Computed values

PBEsol ΔSCF on r2SCAN+rVV10 geometries run on H-terminated Si₀.₅Ge₀.₅(100)-(2×1) (one H per dimer atom), surface Si atom (bonded to 3 Ge, and to Zr of the adsorbate; 0.2 Å above the adsorbate-free surface's top heavy atom) beside the adsorbed product of the step Si-H* + ZrCp(NMe2)3 → Si-Zr(C5H5)(NMe2)2* + HNMe2, coverage 0.82 per nm² (remark: its lab check passed, but had no case like this; one random arrangement of the alloy; the product may have lower forms) finished: core-level Si 2p3/2 binding energy (from the vacuum level of the adsorbate-free surface, calibrated to one measured line) = 103.77 eV, core-level Si 2p3/2 binding-energy shift (relative to the substrate's own line) = -0.31 eV
HSE06 run on cubic carbon (Fd3̄m, no. 227), N–S complex (NC–SC), in its lowest form at each charge finished: change in formation energy at a hydrostatic volume change of -1.5% (charge +1, Fermi level at the valence band top) = 408 meV, change in formation energy at a hydrostatic volume change of +1.5% (charge +1, Fermi level at the valence band top) = -398 meV, change in formation energy at -2% biaxial strain in the (001) plane in the most favourable orientation (charge +1, Fermi level at the valence band top) = 1064 meV, change in formation energy at +2% biaxial strain in the (001) plane in the most favourable orientation (charge +1, Fermi level at the valence band top) = -716 meV, change in formation energy at -1% strain under uniaxial stress along [110] in the most favourable orientation (charge +1, Fermi level at the valence band top) = 178 meV, change in formation energy at +1% strain under uniaxial stress along [110] in the most favourable orientation (charge +1, Fermi level at the valence band top) = -291 meV
RPBE//rev-vdW-DF2 run on N2H4 adsorbed on Mo(110) precovered with 1.1 PhMe per nm², 1.75 nm² cell (remark: the same calculation in rev-vdW-DF2 missed its lab check on clean surfaces; the clean surface's cell may differ in width) finished: change in adsorption energy from the clean surface (positive if weaker) = 0.21 eV
PBE0-D3(BJ)/SMD//B3LYP-D4 run on Si-Si bond oxidation of SiH₃-SiH₃ (silicon cluster model) by HO₂⁻ in aqueous solution, 6 further explicit waters, etchant at 1 mol/L, multistep oxidation (remark: this method missed its lab check; the change with temperature is unreliable) finished: log10 of the Eyring rate per bond in s⁻¹ (80 °C, 1 mol/L of etchant) = 3.1
r2SCAN run on amorphous oxide with a metal composition of In:Ga:Zn = 1:4:1, Ga atom (bonded to 4 O; to 5 O without the defect; 3.85 Å from the defect) at an O vacancy (charge +2; the missing O was bonded to 2 Ga and 2 Zn; nearest metals Ga at 2.0 Å, Zn at 2.4 Å, Ga at 2.8 Å, Zn at 2.9 Å and Zn at 3.3 Å) (remark: such values missed their lab check; a learned potential made the glass) finished: quadrupole coupling C_Q of ⁷¹Ga = 18.5 MHz, field-gradient asymmetry η = 0.59
r2SCAN ΔSCF on r2SCAN+rVV10 geometries run on bare (100) face of MgO, C atom (bonded to 3 H and C; one of 4 alike) of intact adsorbed Hf(NEtMe)4, coverage 0.71 per nm² (remark: its lab check passed, but had no case like this) finished: core-level C 1s binding energy (from the vacuum level of the adsorbate-free surface, calibrated to one measured line) = 289.27 eV
r2SCAN+rVV10 run on acetic acid adsorbed on InP(100)-(2×2), ending in P dimers with one H each, coverage 0.72 per nm², intact finished: net Bader charge on the adsorbate = -0.07 e, vacuum level shift on adsorption = -0.34 eV
HSE06+D3(BJ)//r2SCAN+rVV10 run on 4-atom Re nanocluster on β-Si₃N₄(101̄0) whose surface holds 4.5 NH₂ and 4.5 NH per nm², lowest form found, unreacted with the surface (remark: the same calculation in r2SCAN+rVV10 missed its lab check; may include a change of the surface itself; rests on an intact structure that is metastable against reacting with the surface) finished: binding energy per atom against isolated adatoms (positive if bound) = 2.99 eV, binding energy per atom against free atoms (positive if bound) = 3.75 eV, energy to split into adsorbed clusters of 2 and 2 atoms = 5.25 eV
DD-PBE0 run on N-doped amorphous In-Zn-O (one N_O, In:Zn = 5:1), at an O site originally bonded to In at 2.04 Å, In at 2.07 Å, In at 2.11 Å (remark: a learned potential made the glass; not checked against measurements, and a related check on crystals missed; a single hole may be bound too weakly; one site in one model; includes a lasting rearrangement of the glass) finished: effective correlation energy U = 0.01 eV
r2SCAN run on cubic ScAl (Pm3̄m, no. 221), Cd incorporated on the Sc sublattice (CdSc), rich limits set by the pure elements or spontaneous vacancies, ignoring other compounds (remark: not checked against measurements) finished: solution energy (Sc-rich, Cd from bulk Cd) = 1.30 eV, solution energy (Al-rich, Cd from bulk Cd) = 0.31 eV
r2SCAN+rVV10 on rescaled rev-vdW-DF2 geometries run on adsorbed Cl atom on NbSi₂(101̄2) with Si termination, 1.0 Cl atoms/nm², most stable site (remark: the same calculation in rev-vdW-DF2 missed its lab check on pure metals; a host atom moved far off its site) finished: adsorption energy (Cl taken from gaseous HCl minus ½ H2, negative if exothermic) = -1.42 eV
G0W0@r2SCAN + r2SCAN relaxation energies run on paratellurite (tellurium dioxide), Pd incorporated on the Te sublattice (PdTe) (remark: less sure for a partly filled d or f shell; a charge may not be stable; the carriers may be the host's own; the host's gap may be too narrow; a doubtful quasiparticle; not converged with the cell's size; not checked against measurements) finished: transition level above valence band (-3/-4) = 4.36 eV
PBEsol run on a-InGaZnO₄ terminated by OH at an areal density of 6.9 nm⁻², band of the O-H stretch of hydrogen-bonded OH bonded to Ga and In (the lower in wavenumber of 2 such; one mode per cell) at the reacting site before the step O-H* + O-WF5* → (O)2WF4* + HF (earlier: WF6 binds at O-H and loses F as HF), 1.2 nm² cell (remark: one small patch, and a learned potential made the glass) finished: mean length of the stretching bonds = 1.009 Å
r2SCAN+rVV10//rev-vdW-DF2 run on the reaction Sc(Me-amd)2* → Sc(Me-amd)* + Me-amd* on Sc/Si-terminated ScSi(010) (axes c < a < b), Me-amd: N,N'-dimethylacetamidinate (remark: this method puts whole depositions too far uphill) finished: reaction energy (each species adsorbed separately) = 1.16 eV
HSE06 ΔSCF on r2SCAN geometries run on zinc-blende GaSb (F-43m), vacancy of Sb next to interstitial H, charge 0, atom: Ga with 3 Sb at 2.61 Å, 3.1 Å from the defect (remark: such values missed their lab check, which had only other elements; one k-point can split like atoms by about 0.3 eV) finished: core-level Ga 2p binding-energy shift (relative to the perfect crystal) = 0.45 eV
LAK on r2SCAN geometries run on amorphous ternary oxide containing indium and gallium in a mole ratio of 1 to 1, O atom (bonded to 2 In and 1 Ga; 2.44 Å from the defect) at interstitial H (charge -1; as a hydroxyl; nearest metals In at 2.5 Å, In at 2.5 Å, In at 2.6 Å, In at 2.8 Å and Ga at 3.0 Å) (remark: such values missed their lab check; a learned potential made the glass; metals trap two of the electrons, and in HSE06 such forms are almost never as stable as charge +1; includes a lasting rearrangement of the glass) finished: quadrupole coupling C_Q of ¹⁷O = 4.00 MHz
harmonic transition-state theory on r2SCAN+rVV10//rev-vdW-DF2 run on reaction Al(C2H5)(Cp)* → Al(C2H5)* + (Cp)* on Al/Cu-terminated η2-CuAl(001) (axes b < c < a) (remark: the same calculation in rev-vdW-DF2 missed its lab check on barriers) finished: log10 of the forward rate constant in s⁻¹ (200 °C) = 11.4, log10 of the forward rate constant in s⁻¹ (300 °C) = 11.6, log10 of the forward rate constant in s⁻¹ (400 °C) = 11.7, log10 of the backward rate constant in s⁻¹ (300 °C, per site at unit coverages) = 7.9
rev-vdW-DF2 run on α-cristobalite SiO₂(101) surface with 4.9 single silanol groups per nm², band of the Hf-O stretch of OH bonded to Ga and Hf (mixed with the skeletal bend at Ga bonded to two C and two O; one mode per cell) at the reacting site after the step Hf-O-H* + GaMe3 → Hf-O-GaMe2* + CH4 (earlier: HfCl4 binds at O-H and loses Cl as HCl, then H2O replaces the grafted group's Cl with OH, releasing HCl (three times)), 1.6 nm² cell (remark: not checked against measurements; the product may have lower forms) finished: infrared intensity (per cell, field normal to the surface) = 83 km/mol
HSE06-D3(BJ)//r2SCAN+rVV10 run on NH₂/H-terminated AlN(101̄0) (one NH₂ per surface Al, one H per surface N), reaction N-H* + Ti(OiPr)4 → N-Ti(OiPr)3* + iPrOH (first ligand exchange), 0.93 nm² cell (remark: crowded by its periodic images) finished: theoretical gap of the thin slab with its surface states (at the transition state) = 4.77 eV
RPBE//rev-vdW-DF2 run on splitting of surface-bound AlH(CH₃)₂ into adsorbed Al(CH₃)₂ and one hydrogen adatom on the aluminum-terminated (110) face of Al₃Ta precovered with 17.9 tantalum atoms per square nanometer, 1.4 nm² cell (remark: it may split as it lands) finished: activation barrier from the adsorbed reactant = 0.11 eV
HSE06 run on near-interface B_Si defect on a Si DB site (three N neighbors) in the SiO₂/Si₃N₄ stack, 6.8 Å into the amorphous Si3N4 from interface 1 (remark: one site in one model; a metastable level; the carrier is trapped on other atoms nearby; this method missed its lab check) finished: transition level above valence band of amorphous Si3N4 (-1/-2) = 2.61 eV
r2SCAN run on diffusion of the Al vacancy along the coincidence interface of RuAl(110) with O-terminated α-quartz SiO2(0001), matched at 10:6 surface cells, rotated by 0°, SiO2 strained by 1.1% and -1% (remark: this method missed its lab check; an idealized interface; may depend on the cell's width; the host has moments that may be an artifact; not relaxed in its magnetic state; the interface was relaxed in a higher electronic state) finished: segregation energy from the same defect in bulk RuAl (negative if bound) = -2.44 eV
r2SCAN ΔSCF on r2SCAN+rVV10 geometries run on Ta₂O₅ (amorphous, 4.7 surface OH per nm²), Zr atom (in C6H18N3Zr; bonded to 3 N, and to 2 O of the surface) of the adsorbed product of the step O-H* + Zr(NMe2)4 → O-Zr(NMe2)3* + HNMe2, coverage 0.79 per nm² (remark: its lab check passed, but had no case like this; one small patch, and a learned potential made the glass; the surface is metastable, as it has a lower form; its calibration, in a metal, may not carry over; the product may have lower forms; less sure for a transition metal in a compound) finished: core-level Zr 3d5/2 binding energy (from the vacuum level of the adsorbate-free surface, calibrated to one measured line) = 185.32 eV
r2SCAN run on Ga_Si near the Si₃N₄/GaN polar-face interfaces, 5.0 Å into the amorphous Si3N4 from interface 2, the N face, (000-1), of GaN against Si3N4, at a site bonded to 4 N (remark: one site in one model; involves a charge at which the stack's own anions bond to each other; the same calculation in HSE06 missed its lab check) finished: effective correlation energy U (charge 0) = 0.47 eV